First-principles data

gas-phase reaction ReMe(CO)5 → Re(CO)5 + Me / a collision-limit estimate on r2SCAN-D4//PBE0-D3(BJ) (remark: not checked against measurements) / log10 of an upper bound on the high-pressure rate constant in s⁻¹ at 200 °C -4.5 / log10 of an upper bound on the high-pressure rate constant in s⁻¹ at 300 °C -0.5 / log10 of an upper bound on the high-pressure rate constant in s⁻¹ at 400 °C 2.3
gas-phase reaction AuMe3(PEt3) → AuMe3 + PEt3 / a collision-limit estimate on ωB97M-V//PBE0-D3(BJ) (remark: not checked against measurements) / log10 of an upper bound on the high-pressure rate constant in s⁻¹ at 200 °C -0.8 / log10 of an upper bound on the high-pressure rate constant in s⁻¹ at 300 °C 2.7 / log10 of an upper bound on the high-pressure rate constant in s⁻¹ at 400 °C 5.2
the gas-phase reaction AlBr3 → AlBr2 + Br / a collision-limit estimate on CCSD(T)//PBE0-D3(BJ) (remark: not checked against measurements) / log10 of an upper bound on the high-pressure rate constant in s⁻¹ at 200 °C -27.9 / log10 of an upper bound on the high-pressure rate constant in s⁻¹ at 300 °C -20.1 / log10 of an upper bound on the high-pressure rate constant in s⁻¹ at 400 °C -14.6
gas-phase reaction SO2Cl2 → SOCl2 + O / a collision-limit estimate on CCSD(T)//PBE0-D3(BJ) (remark: not checked against measurements) / log10 of an upper bound on the high-pressure rate constant in s⁻¹ at 200 °C -24.4 / log10 of an upper bound on the high-pressure rate constant in s⁻¹ at 300 °C -17.0 / log10 of an upper bound on the high-pressure rate constant in s⁻¹ at 400 °C -11.7
the gas-phase reaction SiCl2(OH)2 → SiCl(OH)2 + Cl / a collision-limit estimate on ωB97M(2)//PBE0-D3(BJ) (remark: not checked against measurements) / log10 of an upper bound on the high-pressure rate constant in s⁻¹ at 200 °C -35.7 / log10 of an upper bound on the high-pressure rate constant in s⁻¹ at 300 °C -26.4 / log10 of an upper bound on the high-pressure rate constant in s⁻¹ at 400 °C -19.9
gas-phase reaction [BH2(NEtMe)]2 → 2 BH2(NEtMe) / a collision-limit estimate on CCSD(T)//PBE0-D3(BJ) (remark: not checked against measurements) / log10 of an upper bound on the high-pressure rate constant in s⁻¹ at 200 °C 11.9
gas-phase reaction Sn(NH2)(NMe2)3 → Sn(NMe2)3 + NH2 / a collision-limit estimate on ωB97M-V//PBE0-D3(BJ) (remark: not checked against measurements) / log10 of an upper bound on the high-pressure rate constant in s⁻¹ at 200 °C -14.5 / log10 of an upper bound on the high-pressure rate constant in s⁻¹ at 300 °C -8.8 / log10 of an upper bound on the high-pressure rate constant in s⁻¹ at 400 °C -4.8
gas-phase reaction ZnMe(OH) → ZnMe + OH / a collision-limit estimate on r2SCAN-D4//PBE0-D3(BJ) (remark: not checked against measurements) / log10 of an upper bound on the high-pressure rate constant in s⁻¹ at 200 °C -29.1 / log10 of an upper bound on the high-pressure rate constant in s⁻¹ at 300 °C -21.1 / log10 of an upper bound on the high-pressure rate constant in s⁻¹ at 400 °C -15.4
gas-phase reaction TeCl(NEtMe) → TeCl + NEtMe / a collision-limit estimate on ωB97M(2)//PBE0-D3(BJ) (remark: not checked against measurements; spin-orbit coupling is treated only roughly) / log10 of an upper bound on the high-pressure rate constant in s⁻¹ at 200 °C -3.7 / log10 of an upper bound on the high-pressure rate constant in s⁻¹ at 300 °C 0.2 / log10 of an upper bound on the high-pressure rate constant in s⁻¹ at 400 °C 2.9
gas-phase reaction ScCl3(PH3) → ScCl3 + PH3 / a collision-limit estimate on ωB97M-V//PBE0-D3(BJ) (remark: not checked against measurements) / log10 of an upper bound on the high-pressure rate constant in s⁻¹ at 200 °C 7.6 / log10 of an upper bound on the high-pressure rate constant in s⁻¹ at 300 °C 9.3 / log10 of an upper bound on the high-pressure rate constant in s⁻¹ at 400 °C 10.4
gas-phase reaction Sn(allyl)2 → Sn(allyl) + allyl / a collision-limit estimate on PBE0-D3(BJ) (remark: not checked against measurements) / log10 of an upper bound on the high-pressure rate constant in s⁻¹ at 200 °C 0.1 / log10 of an upper bound on the high-pressure rate constant in s⁻¹ at 300 °C 3.4 / log10 of an upper bound on the high-pressure rate constant in s⁻¹ at 400 °C 5.7
gas-phase reaction AsMe2(NH2) → AsMe2 + NH2 / a collision-limit estimate on r2SCAN-D4//PBE0-D3(BJ) (remark: not checked against measurements) / log10 of an upper bound on the high-pressure rate constant in s⁻¹ at 200 °C -11.6 / log10 of an upper bound on the high-pressure rate constant in s⁻¹ at 300 °C -6.5 / log10 of an upper bound on the high-pressure rate constant in s⁻¹ at 400 °C -2.9
gas-phase reaction NbCl5(PH3) → NbCl5 + PH3 / a collision-limit estimate on ωB97M-V//PBE0-D3(BJ) (remark: not checked against measurements; at the collision or kT/h limit) / log10 of an upper bound on the high-pressure rate constant in s⁻¹ at 400 °C 13.1
gas-phase reaction InH3(NHMe2) → InH3 + HNMe2 / a collision-limit estimate on PBE0-D3(BJ) (remark: not checked against measurements) / log10 of an upper bound on the high-pressure rate constant in s⁻¹ at 200 °C 7.5 / log10 of an upper bound on the high-pressure rate constant in s⁻¹ at 300 °C 9.1 / log10 of an upper bound on the high-pressure rate constant in s⁻¹ at 400 °C 10.2
gas-phase reaction Ge(NMe2)2(OH)2 → Ge(NMe2)2(OH) + OH / a collision-limit estimate on ωB97M(2)//PBE0-D3(BJ) (remark: not checked against measurements) / log10 of an upper bound on the high-pressure rate constant in s⁻¹ at 200 °C -29.9 / log10 of an upper bound on the high-pressure rate constant in s⁻¹ at 300 °C -21.5 / log10 of an upper bound on the high-pressure rate constant in s⁻¹ at 400 °C -15.5
gas-phase reaction Si(iBu)(OMe)3 → Si(OMe)3 + iBu / a collision-limit estimate on CCSD(T)//PBE0-D3(BJ) (remark: not checked against measurements) / log10 of an upper bound on the high-pressure rate constant in s⁻¹ at 200 °C -22.8 / log10 of an upper bound on the high-pressure rate constant in s⁻¹ at 300 °C -15.2 / log10 of an upper bound on the high-pressure rate constant in s⁻¹ at 400 °C -9.9